Simulation summary

Task: estimate the HSEsol result for AuCuZn2 (space group Pmmn) (-0.8% biaxial strain in the (001) plane).
Answer: theoretical E_gap 0.00 eV

Q: What does r²SCAN give for F6HgPt (space group R-3, No. 148)?
A: The theoretical E_gap is 2.27 eV.

Task: estimate the HSE06 result for CN4Si2 (space group Aea2, No. 41) (+0.5% uniaxial strain along [010]).
Answer: theoretical E_gap 5.78 eV

Q: What does LAK give for SnSTe (space group P3m1)?
A: The theoretical E_gap is 0.00 eV.

Q: What does HSE12s give for YCo2Si2 (space group I4/mmm)?
A: The theoretical E_gap is 0.00 eV.

Task: estimate the HSE06 result for Cu2In3Si2 (space group C2/m) (remark: doubtful: it relaxed to a cell whose proportions differ from the given one's by over 8%).
Answer: theoretical E_gap 0.00 eV

Task: estimate the HSE06 result for Al3Mo2 (space group I4/mmm, No. 139) (-1.2% biaxial strain in the (001) plane).
Answer: theoretical E_gap 0.00 eV

Q: What does HSE06 give for Pb7Se6Te (space group R3m, No. 160)?
A: The theoretical E_gap is 1.13 eV.